Calculated properties

When cubic Laves phase ScNi2 (r2SCAN-optimized geometry) is calculated with PBEsol + Boltzmann transport with a constant mean free path (remark: not checked against measurements), the transverse orbital magnetoresistance Δρ/ρ (averaged over three axes, with field times mean free path at 100 T nm) is 1.6 %, the transverse orbital magnetoresistance Δρ/ρ (averaged over three axes, with field times mean free path at 1000 T nm) is 54 %, the longitudinal orbital magnetoresistance Δρ/ρ (averaged over three axes, with field times mean free path at 100 T nm) is 0.91 % and the longitudinal orbital magnetoresistance Δρ/ρ (averaged over three axes, with field times mean free path at 1000 T nm) is 18 %.
We ran DFT (r2SCAN) on a Zn atom (bonded to 4 O; 3.70 Å from the defect) at an O vacancy (charge +2; the missing O was bonded to 2 In and 1 Zn; nearest metals Zn at 2.8 Å, In at 2.9 Å, Zn at 3.2 Å, In at 3.3 Å and Ga at 3.6 Å) in reduced-density amorphous InGaZnO4 (ρ = 5.53 g cm⁻³) (remark: not checked against measurements; a learned potential made the glass; without the cell's charged background, about 0.2 eV higher per unit of positive charge; with the core hole its sign may differ) and found that its initial-state Zn 1s binding-energy shift (relative to its element's mean in the defect-free film) is -0.45 eV and its initial-state Zn 1s binding-energy shift (relative to the same atom without the defect) is -0.07 eV.